DFT results

PBE0-D3(BJ)//ωB97X-D3(BJ) run on loss of F⁻ from SiF3(O2CH) on gas-phase electron attachment to leave neutral SiF2(O2CH) (remark: not checked against measurements) finished: thermodynamic energy threshold E_thr at 0 K = 3.34 eV
CCSD(T)//ωB97X-D3(BJ) run on process GaO(g) + e⁻ → Ga⁺(g) + O(g) + 2e⁻ (remark: not checked against measurements) finished: thermodynamic energy threshold E_thr at 0 K = 10.11 eV
r2SCAN-D4//ωB97X-D3(BJ) run on gas-phase dissociative electron attachment e⁻ + LaCl2(OiPr) → LaCl(OiPr) + Cl⁻ (remark: not checked against measurements) finished: thermodynamic energy threshold E_thr at 0 K = 1.67 eV
ωB97M-V//ωB97X-D3(BJ) run on gas-phase dissociative ionization e⁻ + HfCl2(NMe2)2 → HfCl(NMe2)2⁺ + Cl + 2 e⁻ (remark: not checked against measurements) finished: thermodynamic energy threshold E_thr at 0 K = 11.49 eV
CCSD(T)//ωB97X-D3(BJ) run on AlOF⁺ + F + 2e⁻ channel in electron ionization of gaseous AlOF2 (remark: not checked against measurements) finished: thermodynamic energy threshold E_thr at 0 K = 15.29 eV
B2GP-PLYP-D3(BJ)//ωB97X-D3(BJ) run on gas-phase dissociative electron attachment e⁻ + GeMe2(NH2)2 → GeMe2(NH2) + NH2⁻ (remark: not checked against measurements) finished: thermodynamic energy threshold E_thr at 0 K = 3.07 eV
ωB97M-V//ωB97X-D3(BJ) run on gas-phase dissociative electron attachment e⁻ + PdCpF → PdCp + F⁻ (remark: not checked against measurements; a ground state's spin is unsure; a structure keeps a stray imaginary mode) finished: thermodynamic energy threshold E_thr at 0 K = 0.25 eV
r2SCAN-D4//ωB97X-D3(BJ) run on the gas-phase ion-pair formation e⁻ + AlBr3(py) → AlBr2(py)⁺ + Br⁻ + e⁻, py: pyridine (remark: not checked against measurements) finished: thermodynamic energy threshold E_thr at 0 K = 6.75 eV
r2SCAN-D4//ωB97X-D3(BJ) run on the gas-phase dissociative electron attachment e⁻ + GeCl3(acac) → GeCl2(acac) + Cl⁻, acac: acetylacetonato (remark: not checked against measurements) finished: thermodynamic energy threshold E_thr at 0 K = -0.22 eV
r2SCAN-D4//ωB97X-D3(BJ) run on gas-phase dissociative ionization e⁻ + SnH3(vinyl) → SnH3⁺ + C2H3 + 2 e⁻ (remark: not checked against measurements) finished: thermodynamic energy threshold E_thr at 0 K = 10.68 eV
ωB97M-V//ωB97X-D3(BJ) run on the gas-phase dissociative electron attachment e⁻ + YCl2 → YCl⁻ + Cl (remark: not checked against measurements) finished: thermodynamic energy threshold E_thr at 0 K = 4.35 eV
CCSD(T)//ωB97X-D3(BJ) run on gas-phase dissociative ionization e⁻ + Ta(NtBu)H2 → Ta(NtBu)H⁺ + H + 2 e⁻ (remark: not checked against measurements) finished: thermodynamic energy threshold E_thr at 0 K = 9.85 eV